| Crystal | Space group | System | Method | Result | expt. |
|---|---|---|---|---|---|
| hexagonal Na3P | P63/mmc | - | LDA | C33 71.08 GPa; C44 12.91 GPa; ν_VRH 0.250; longitudinal sound velocity vl (polycrystalline) 5.308 km s⁻¹; S-wave velocity of the polycrystalline material 3.066 km s⁻¹; Debye temperature derived from elastic moduli 361.9 K | - |
| TiSSe | P-3m1 | - | PBE+D3(BJ) | C33 60.13 GPa; C44 21.79 GPa | - |
| wurtzite CdTe | P63mc | - | PBE+D3 | C33 67.77 GPa; C44 10.58 GPa; ν_VRH 0.357; longitudinal sound velocity vl (polycrystalline) 3.129 km s⁻¹; S-wave velocity of the polycrystalline material 1.475 km s⁻¹; Debye temperature derived from elastic moduli 151.9 K | CdTe (F-43m): longitudinal speed of sound 3.08 km/s; CdTe (cubic, F-43m): Debye temperature 160 K; CdTe (zincblende, F-43m): Poisson's ratio 0.41, transverse speed of sound 1.7 km/s (300 K) |
| SiGe | I-4m2 | - | GGA-PBEsol | C33 136.3 GPa; C44 66.98 GPa; ν_VRH 0.223; estimated Vickers hardness (empirical correlation) 8.373 GPa; longitudinal sound velocity vl (polycrystalline) 6.320 km s⁻¹; S-wave velocity of the polycrystalline material 3.772 km s⁻¹ | - |
| KNaTa2O6 | P4/mmm | - | GGA-PBE | C33 428.9 GPa; C44 82.66 GPa | - |
| LiBeP | P4/nmm | - | PBE+D3(BJ) | C33 132.6 GPa; C44 46.06 GPa; ν_VRH 0.214; longitudinal sound velocity vl (polycrystalline) 8.103 km s⁻¹; S-wave velocity of the polycrystalline material 4.888 km s⁻¹; Debye temperature derived from elastic moduli 697.0 K | - |
| α-SnO | P4/nmm | - | rev-vdW-DF2 | C33 33.10 GPa; C44 27.44 GPa; ν_VRH 0.244 | - |
| PtCuAl3 | P3m1 | - | GGA-PBE | C33 292.0 GPa; C44 67.50 GPa; ν_VRH 0.264; longitudinal sound velocity vl (polycrystalline) 5.515 km s⁻¹; S-wave velocity of the polycrystalline material 3.125 km s⁻¹; Debye temperature derived from elastic moduli 412.4 K | - |
| Tl2LiInCl6 | P4/mmm | - | GGA-PBEsol | C33 36.82 GPa; C44 5.40 GPa; harmonic mean of the directional hole effective masses 1.065 m_e | - |
| C3Si | P-4m2 | - | GGA-PBEsol | C33 680.8 GPa; C44 308.8 GPa; ν_VRH 0.150; estimated Vickers hardness (empirical correlation) 39.85 GPa; longitudinal sound velocity vl (polycrystalline) 13.83 km s⁻¹; S-wave velocity of the polycrystalline material 8.877 km s⁻¹ | - |
| O3-NaCoO2 | R-3m | - | revPBE | C33 213.6 GPa; C44 69.65 GPa; ν_VRH 0.243; longitudinal sound velocity vl (polycrystalline) 7.235 km s⁻¹; S-wave velocity of the polycrystalline material 4.213 km s⁻¹; Debye temperature derived from elastic moduli 647.5 K | - |
| ScInAl2N4 | I-4 | - | GGA-PBEsol | C33 202.6 GPa; C44 109.9 GPa; ν_VRH 0.316; longitudinal sound velocity vl (polycrystalline) 7.651 km s⁻¹; S-wave velocity of the polycrystalline material 3.965 km s⁻¹; Debye temperature derived from elastic moduli 570.0 K | - |
| NbWS3Se | P3m1 | - | GFN1-xTB (tight binding) | C33 91.46 GPa; C44 3.99 GPa | - |
| WRe3 | P4/mmm | - | GGA-PBE | C33 455.1 GPa; C44 183.1 GPa; ν_VRH 0.338; longitudinal sound velocity vl (polycrystalline) 5.065 km s⁻¹; S-wave velocity of the polycrystalline material 2.508 km s⁻¹; Debye temperature derived from elastic moduli 338.6 K | WRe3 (α-Mn type, I-43m): Debye temperature 348 K (calorimetric) |
| Cu2GaAlO4 | P-3m1 | - | GGA-PBEsol | C33 538.9 GPa; C44 33.44 GPa; ν_VRH 0.321; longitudinal sound velocity vl (polycrystalline) 6.843 km s⁻¹; S-wave velocity of the polycrystalline material 3.512 km s⁻¹; Debye temperature derived from elastic moduli 535.9 K | - |
| RbZnScN2 | P-4m2 | - | GGA-PBE | C33 82.02 GPa; C44 1.55 GPa; ν_VRH 0.344 | - |
| PbSi9 | I-4m2 | - | GFN1-xTB (tight binding) | C33 109.9 GPa; C44 38.33 GPa | - |
| InScN2 | P3m1 | on the lattice of InGaN2 | GGA-PBEsol | C33 260.5 GPa; C44 25.88 GPa | - |
| MgBr2 | R-3m | on the lattice of MgCl2 | PBE+D3(BJ) | C33 86.95 GPa; C44 19.67 GPa; ν_VRH 0.302 | - |
| Sn2GeSeTe2 | P3m1 | - | GGA-PBEsol | C33 56.34 GPa; C44 35.25 GPa; ν_VRH 0.244; longitudinal sound velocity vl (polycrystalline) 3.533 km s⁻¹; S-wave velocity of the polycrystalline material 2.057 km s⁻¹; Debye temperature derived from elastic moduli 224.2 K | - |
| NbSiP | P4/nmm | on the lattice of NbSiAs | r²SCAN | C33 294.2 GPa; C44 41.94 GPa; ν_VRH 0.251; longitudinal sound velocity vl (polycrystalline) 6.694 km s⁻¹; S-wave velocity of the polycrystalline material 3.859 km s⁻¹; Debye temperature derived from elastic moduli 504.5 K | - |
| ilmenite MgSnO3 | - | - | PBE+D3(BJ) | C33 215.4 GPa; C44 69.27 GPa; ν_VRH 0.267; longitudinal sound velocity vl (polycrystalline) 6.676 km s⁻¹; S-wave velocity of the polycrystalline material 3.763 km s⁻¹; Debye temperature derived from elastic moduli 548.4 K | - |
| Ba2CaTi3O9 | P-3m1 | - | GGA-PBEsol | C33 334.9 GPa; C44 102.9 GPa; ν_VRH 0.249; longitudinal sound velocity vl (polycrystalline) 7.753 km s⁻¹; S-wave velocity of the polycrystalline material 4.485 km s⁻¹; Debye temperature derived from elastic moduli 645.0 K | - |
| wurtzite GaP | P63mc | - | PW91 | C33 174.8 GPa; C44 42.14 GPa | - |